Calculations on Al incorporated on the Ni sublattice (next to 3 Co, 8 Fe and 1 Ni) in Fe₂CoNi intermetallic (space group Pmm2) (1 in 6) with PBEsol (remark: doubtful) yield a spin polarisation in the vicinity of the Fermi level of -20.82 %.
With PBEsol, we obtain for B incorporated on the C sublattice in Mo₃CP₂ (space group R32) (1 in 4) a density of states within about 0.4 eV of the Fermi energy of 0.416 states/eV per atom.
With PBEsol, we obtain for Zn incorporated on the Al sublattice in L12 yttrium trialuminide (space group Pm3̄m) (1 in 24) a substitution energy E_sub of 0.08 eV.
Calculations on the (100) surface of BeZnSnGeP4 (space group I-4) (8.1 Å film) with revPBE yield an ionization energy of 4.74 eV.
Calculations on the (11-20) surface of Y2Ni2BiSb (space group R3m) (9.1 Å film) with PET-OMat-S (machine-learned potential) yield a surface energy per unit area of 1.12 J m-2.
Calculations on the (010) surface of Cd₄SSe₃ (space group Cm) (10.6 Å film) with HSE06 yield an electron affinity (EA) of 3.98 eV.
With PET-OMat-S (machine-learned potential), we obtain for In₄N₃Cl₃ (space group Cm) (remark: without LO-TO splitting) a highest-frequency Γ mode without LO–TO splitting of 718 1/cm.
Calculations on In2Ga2AsN3 (space group Fmm2) with PET-OMAD-S (machine-learned potential) yield an average volume per atom of 15.8 Å³/atom.
Calculations on a neutral vacant Sb site in trigonal cesium antimony chloride (space group P321) (28-atom cell) with PBE yield a net spin magnetisation per cell of 1.001 Bohr magnetons and a largest local spin magnetic moment μ_spin of 0.375 Bohr magnetons.
Calculations on neutral interstitial C in fluorite-type lutetium dihydride (space group Fm3̄m) (24-atom cell, H-rich) with r²SCAN yield a formation energy E_f of 1.39 eV.
With PBE, we obtain for HfVPd2Ni4Ge4 (space group I4mm) (remark: doubtful: it includes the strain energy of another functional's geometry) a formation energy per atom of -0.35 eV per atom.
Calculations on the (112̄0) surface of cadmium zinc selenide (Cd₃ZnSe₄) (space group P3m1) (10.5 Å film) with PET-MAD-S 1.6 (machine-learned potential) yield a surface energy per unit area of 0.30 J m-2.
Calculations on a sheet of CrCl3 with revPBE yield an electron affinity (EA) of 4.90 eV.
Calculations on neutral interstitial O in TiB (titanium monoboride) (space group Pnma) (32-atom cell, Ti-rich) with r²SCAN yield a formation energy E_f of -2.57 eV.
With r2SCAN+SOC, we obtain for VMoB4 (space group Pmmm) a density of states within about 0.4 eV of the Fermi energy of 0.424 states/eV per atom.
With HSE06@PBE, we obtain for tin silicide (SnSi₃) (space group Cm) a computed band gap of 0.68 eV.
Calculations on the (010) surface of Fe₂Co intermetallic (space group Fmmm) (6.0 Å film) with AM05 yield a density of states within about 0.2 eV of the Fermi energy of 0.889 states/eV per atom, a spin polarisation in the vicinity of the Fermi level of -52.63 % and a largest local spin magnetic moment μ_spin of 2.685 Bohr magnetons.
With PBE, we obtain for zirconium tungsten cobalt silicide (Zr₃WCo₂Si₃) (space group Amm2) a density of states within about 0.4 eV of the Fermi energy of 0.574 states/eV per atom.
With TPSS, we obtain for Nb2W2Mo (space group Cm) a density of states within about 0.4 eV of the Fermi energy of 0.554 states/eV per atom.
With LDA, we obtain for TiMo (space group Cmmm) an average volume per atom of 15.0 Å³/atom.
With PBE, we obtain for InSc2AlO6 (space group R3) a formation energy per atom of -2.85 eV per atom.
With PBEsol, we obtain for Pb₂Cs₂Cl₃I₂Br (space group Pmmm) a mean I–neighbor distance (2 nearest neighbors) of 3.150 Å.
Calculations on Cd incorporated on the In sublattice in InLiRbCsCl₆ (space group F4̄3m) (1 in 4) with PBE (remark: doubtful: the moment doesn't fit the electron count, so bands are partly filled on this k-mesh) yield a net spin magnetisation per cell of 0.501 Bohr magnetons and a largest local spin magnetic moment μ_spin of 0.053 Bohr magnetons.
With PBE, we obtain for the (112̄0) surface of Mg₃SSeTe (space group P3m1) (6.4 Å film) an ionization energy of 5.60 eV.